We ran HSE06 on oxygen interstitial close to the amorphous Hf0.5Zr0.5O2/amorphous SiO2 interface (within amorphous Hf0.5Zr0.5O2, 5.8 Å off interface 2, attached to 2 O in charge state q = +2, to 1 Hf and 2 Zr in charge state q = -2) (remark: one site in one model; its depth differs with its charge; this method missed its lab check) and found that its (+2/0) charge transition level above the VBM of amorphous Hf0.5Zr0.5O2 is 1.18 eV, its trap level (+2/0) below E_C of a-Hf0.5Zr0.5O2 is 4.13 eV, its (+2/0) charge transition level above the VBM of amorphous SiO2 is 1.76 eV and its trap level (+2/0) below E_C of a-SiO2 is 5.71 eV.

We ran rev-vdW-DF2 on the reaction SiH2Cl2* → SiH2Cl* + Cl* on Ru/Si-terminated CsCl-type RuSi(110) precovered with 3.1 PF3 per nm² (0.97 nm² cell) (remark: this method missed its lab check on clean surfaces' barriers; it may split as it lands; the barrier may be too high, as the path starts above the reactants' lowest state) and found that its energy barrier for the surface reaction from the adsorbed initial state is 0.75 eV.

We ran ωB97M-V//ωB97X-D3(BJ) on the gas-phase dissociation W(CO)5(PMe3) → W(CO)4(PMe3) + CO (remark: not checked against measurements) and found that its dissociation energy at 0 K is 1.93 eV.

When Cl/graphene (single atom, free-standing sheet, C₆-ring vacancy with its 6 edge atoms replaced by N) is calculated with HSE06-D3(BJ) on r2SCAN+rVV10 geometries (remark: barely checked against measurements), the energy relative to an adatom on the pristine sheet, at its deepest site is 0.24 eV.

When the reaction RhCp(CO)2* → Rh(CO)2* + (Cp)* on Rh(211) precovered with 7.9 NH per nm² (simulation cell of 1.78 nm² in the surface plane) is calculated with r2SCAN+rVV10//rev-vdW-DF2 (remark: the same calculation in rev-vdW-DF2 missed its lab check on clean surfaces' barriers; an adsorbate's ring lies on the surface, and has nearly left its metal; the slab's lower magnetic state isn't used), the energy barrier for the surface reaction from the adsorbed initial state is 1.25 eV.

When the complex formed by W substituting for Mo and O substituting for S in 2H-MoS2 (space group P6_3/mmc, no. 194) (2H polytype, at the measured lattice, charge 0, atom: Mo with 1 O at 2.08 Å and 5 S at 2.39 to 2.41 Å, 2.1 Å from the defect) is calculated with PBEsol ΔSCF on r2SCAN geometries (remark: such values missed their lab check, which had only other elements), the Mo 3d XPS chemical shift relative to the defect-free host is 0.21 eV.

When [Ce(HSO4)(H2O)8]3+ in water (tricapped trigonal prismatic, singlet, ligand bound by 1 sulfuryl O, protonated at sulfuryl O; ligand, in any protonation state: sulfate) is calculated with ωB97M-V/SMD//B3LYP-D4 with no outer waters, the E_HOMO is -11.307 eV, the LUMO energy level (E_LUMO, potentially a diffuse state) is -3.624 eV, the solvation free energy (continuum model) is -2066.7 kJ mol⁻¹ and the μ about the COM is 35.95 D.

When the reaction H2O2* → OOH* + H* on Ir(111) precovered with 7.8 Cl per nm² (1.03 nm² cell) is calculated with harmonic transition-state theory on RPBE//rev-vdW-DF2 (remark: the layer rearranges into a higher form than its reference, and a lower one may exist; the search may have missed a lower arrangement of the layer; may be too fast, as any rise to the separated fragments isn't counted; a reactant or product has no intact minimum), the log10 of the reactive sticking coefficient at 300 °C, neglecting site blocking by the layer is -14.9.

We ran ωB97M-V without VV10//ωB97X-D3(BJ) on gaseous ZrH(iPr)3 (name: hydridotriisopropylzirconium) (remark: not checked against measurements) and found that its α_iso (static, electronic) is 24.2 Å³.

When an ordered monolayer of the carboxylic acid C9H18O2 (R-COOH → RCOO* + ½ H2, R = octyl) on bare Ru(10-10) (4.36 molecules per nm², 1 per cell) is calculated with rev-vdW-DF2 (remark: not checked against measurements), the grafting energy per molecule from the vapour onto the ungrafted surface (favourable when negative) is -2.44 eV, the monolayer formation energy per unit area from the uncoated surface and the gas (negative if favourable) is -10.6 eV/nm² and the substrate work function before coating is 5.04 eV.

We ran HSE06 on N on O's site next to N on O's site in monoclinic ZrO2 (space group P21/c) (charge -1, spin 1/2, on the O site with 4 Zr at a mean 2.21 Å and the O site with 4 Zr at a mean 2.21 Å, about Ci symmetry, nucleus: N with 4 Zr at 2.12 to 2.27 Å, part of the defect and with the most spin, mean of 2 alike) (remark: this charge is never the stable one) and found that its ¹⁴N principal hyperfine coupling constant (smallest in magnitude) is -3.53 MHz, its intermediate-magnitude principal value of the ¹⁴N hyperfine tensor is -3.88 MHz, its principal ¹⁴N hyperfine coupling constant of largest magnitude is 57.7 MHz and its core-polarization contribution to the ¹⁴N isotropic hyperfine coupling constant is -21.0 MHz.

When the aqueous equilibrium [V(H2O)6]³⁺ + C2H3O2⁻ ⇌ [V(C2H4O2)(OH)(H2O)4]²⁺ + H2O (ligand, in any protonation state: acetate) is calculated with r2SCAN-D4/SMD//B3LYP-D4 with no outer waters (remark: the same calculation in ωB97M-V/SMD missed its lab check; the method's mean absolute error on like measurements is 10.1 log units), the log stability constant (log₁₀ K) at 25 °C is 17.2.

We ran PBEsol on r2SCAN geometries on Mg in solid solution in HfB2 (space group P6/mmm, no. 191) (rich limits from the elemental reference phases or the onset of spontaneous vacancy formation, neglecting secondary compound phases) (remark: not checked against measurements; may not be converged with the cell's size; this route is in doubt) and found that its equilibrium E_a for interstitial diffusion from the ground-state site, Hf-rich is 10.87 eV and its equilibrium E_a for interstitial diffusion from the ground-state site, B-rich is 14.11 eV.

When a Hf atom (bonded to 6 O at 1.97 to 2.53 Å; 1.9 Å from the defect's centre; 1.1 Å into the amorphous HfO2 from the SiO2/HfO2 interface nearest the channel's upper face) at an O vacancy (charge 0; 0.9 Å into the amorphous HfO2 from the SiO2/HfO2 interface nearest the channel's upper face) in a stack of HfO2 on SiO2/Si(110) is calculated with r2SCAN ΔSCF on HSE06 geometries (remark: atoms' shifts narrowly missed their lab check; one small model of the interface; a final state kept from drawing electrons into an empty level; the frozen core made Hf's shifts 21% too large in test molecules), the E_B − ⟨E_B⟩ for Hf 4f (average taken inside the amorphous HfO2 without the defect) is -0.47 eV.

We ran HSE06 on the complex formed by a N-site vacancy and Y substituting for Al in wurtzite AlN (space group P6_3mc, no. 186) (charge -1, spin 1, about Cs symmetry, nucleus: Al with 3 N at 1.90 to 1.95 Å, 2.85 Å from the atom with the most spin) (remark: the ground state is unsure; the isotropic part lacks core polarization) and found that its principal ²⁷Al hyperfine coupling of smallest magnitude is 125 MHz, its ²⁷Al principal hyperfine constant A_ii (middle in magnitude) is 131 MHz and its largest-magnitude principal value of the ²⁷Al hyperfine tensor is 157 MHz.

We ran r²SCAN on an O atom (bonded to 3 In and 1 Zn; 3.84 Å from the defect) at interstitial H (charge -1; as a hydroxyl; nearest metals Zn at 2.2 Å, In at 2.3 Å, In at 2.6 Å, In at 2.8 Å and In at 3.4 Å) in amorphous In-Zn oxide (In:Zn = 5:1) (remark: not checked against measurements; a learned potential made the glass; it may ionize in a larger cell; metals trap two of the electrons, and in HSE06 such forms are almost never as stable as charge +1; without the cell's charged background, about 0.2 eV higher per unit of positive charge; with the core hole its sign may differ) and found that its initial-state O 1s core-level binding energy shift relative to the O average in the defect-free film is -0.38 eV and its initial-state O 1s core-level shift (CLS) from the same atom's binding energy in the pristine structure is -0.70 eV.